First-principles data

Compound	Space group	Theory	Remark	Formation energy [eV atom⁻¹]
Cd2HgMgS4	R3m	PET-OMat-S (machine-learned potential)	-	-0.70
ordered Cd0.2Mg0.6Zn0.2S0.4Te0.6	Cm	SOGGA	-	-0.71
MgNiIn	I4mm	RPA@r2SCAN	-	-0.15
Cu2GeSTe2	Imm2	DFT-PBEsol	-	-0.13
ordered Ta1.5Nb1.5Ir	Pmm2	SevenNet-0 (machine-learned potential)	-	-0.43
Fe4ZrSi3	P4/mmm	RPA@r2SCAN	-	-0.35
CsCl-type ScCo	-	RPA@PBEsol	doubtful: it includes the strain energy of another functional's geometry	-0.30
ZrSn2Se4Te2	P3m1	r2SCAN+D3(BJ)	-	-0.67
Ba5SrSSe3Te2	Cm	vdW-DF-C09	doubtful: it includes the strain energy of another functional's geometry	-2.16
ordered CdS0.4Se0.2Te0.4	C2/m	WC	doubtful: it includes the strain energy of another functional's geometry	-0.43
Be2GePbP4	I-4	GAM	-	0.20
Rb2BaCd2O4	C2/m	DFT-r2SCAN	-	-1.60
La3YAg4Te8	P1	MACE-MPA-0+D3(BJ) (machine-learned potential)	-	-0.95
SrRh2B2N	I4/mmm	DFT (LDA)	-	-0.91
ordered Hf0.5Zr0.5CoAs	P-4m2	PET-OMat-S (machine-learned potential)	-	-0.85
Ti2NiAu	P4mm	MACE-MPA-0 (machine-learned potential)	-	-0.39
LiScNiSn	F-43m	DFT-HSE06	doubtful: it includes the strain energy of another functional's geometry	-0.68
CsLiSO4	F-43m	vdW-DF2	-	-2.03
AlGa2B6	R-3m	DFT-r2SCAN	-	0.27
Nb3Mo3N4	P4mm	PET-OMat-S (machine-learned potential)	-	-0.69
ZrMoSn2S8	C2/m	DFT-HSE06	-	-0.69
CaAg2GeS4	I222	PBEsol+D3(BJ)	doubtful: it includes the strain energy of another functional's geometry	-0.76
KCd2InTe2Se2	Fmm2	r2SCAN+D3(BJ)-ATM	-	-0.73
MgLiAgTiSe4	I-4	DFT-r2SCAN	-	-1.10